Simulation summary

r2SCAN meta-GGA run on SnCs2Cl5Br (I4mm, #107) finished: average electron effective mass = 0.57 m0
mBEEF run on BaP2HfO6 (R-3, #148) finished: average electron effective mass = 0.78 m0
r2SCAN+D3(BJ) run on AlGa7Se5S3 (P3m1, #156), shear strain of +2.25% between the [1-100] and [11-20] directions finished: average electron effective mass = 0.51 m0
r2SCAN+rVV10+SOC run on C6F4I2 (P2_1/c, #14) finished: average electron effective mass = 0.75 m0
DFT (PBEsol) run on Pd2BaS4 (P2_1/m, #11), +1.6% biaxial (001) strain at constant perpendicular cell length finished: average electron effective mass = 1.09 m0
HSE06 hybrid DFT run on Cs2SiS3 (C2/m, #12), +3% strain along [100], no Poisson relaxation finished: average electron effective mass = 1.28 m0
r2SCAN meta-GGA run on SrZrSeO6 (P312) finished: average electron effective mass = 0.60 m0
rVV10 run on GeBr4 (germanium(IV) bromide) (C2/c, #15), under 8 GPa pressure finished: average electron effective mass = 0.94 m0